First-principles data

a-SiO2 surface with an areal OH density of 4.1 × 10¹⁴ cm⁻², reaction O-H* + SiH3Cl → O-SiH3* + HCl (first ligand exchange), 1.45 nm² supercell by r²SCAN+rVV10 (remark: one patch of a glass that a learned potential made; charges from the smooth valence density) → effective Bader charge at the TS geometry of the O atom taking part in the reaction -1.53 e, effective Bader charge at the TS geometry of the H atom taking part in the reaction 0.70 e, effective Bader charge at the TS geometry of the Si atom taking part in the reaction 2.70 e, effective Bader charge at the TS geometry of the Cl atom taking part in the reaction -0.75 e
amorphous In-Zn mixed oxide with a molar In-to-Zn ratio of 2:1, O atom (bonded to 2 In and 2 Zn; 3.75 Å from the defect) at interstitial H (charge +1; as a hydroxyl; nearest metals Zn at 2.4 Å, Zn at 2.5 Å, Zn at 2.5 Å, In at 2.8 Å and Zn at 2.9 Å) by r²SCAN (remark: not checked against measurements; a learned potential made the glass; without the cell's charged background, about 0.2 eV higher per unit of positive charge; with the core hole its sign may differ) → initial-state O 1s core-level shift (CLS) from the mean O binding energy in the defect-free film 0.18 eV, initial-state chemical shift of the O 1s XPS binding energy from the same atom's defect-free value 0.34 eV